Computed values

When Al2Se3 (R-3c) (on the lattice of Al2S3) is calculated with DFT-PBE, the calculated smallest valence-to-conduction band gap at the same k-point is 2.042 eV. Experimentally, unstrained Al2Se3 (defect wurtzite, P63mc) has a band gap of 3.1 eV (300 K).

We ran DFT (LDA) on TiCrN2 (Imma) and found that its total magnetic moment per atom is 0.50 μ_B/atom.

When MgZn3O4 (Cm) (+1.2% biaxial strain in the (100) plane) is calculated with rigid-ion Morse (force field) (remark: without LO-TO splitting), the maximum zone-center phonon frequency (no LO-TO splitting) is 642 cm⁻¹.

We ran DFT-PBE on RuWO4 (Cmmm, #65) (under biaxial strain of -2% in the (010) plane) and found that its D(E) averaged from about 0.2 eV below to about 0.2 eV above EF is 0.429 states/eV per atom, its E(ε) − E(0) is 18.25 meV per atom and its mean biaxial stress (tension positive) is -14.03 GPa.

We ran r2SCAN+D3(BJ) on BaK2Si4 (Ima2, #46) (+2.4% uniaxial strain parallel to [010]) and found that its calculated bandgap energy is 1.41 eV.

When GaBPAs (R3m, #160) is calculated with DFT-PBEsol, the formation energy per atom is 0.02 eV atom⁻¹.

We ran DFT-PBE on ordered ZnSe0.75Te0.25 (Cm, #8) (+3% uniaxial strain parallel to [010]) and found that its volume is 25.3 Å^3/atom.

We ran DFT-r2SCAN on Ga4As3Bi (Pmm2, #25) (under biaxial strain of -1.5% in the (001) plane) and found that its volume is 24.4 Å^3/atom.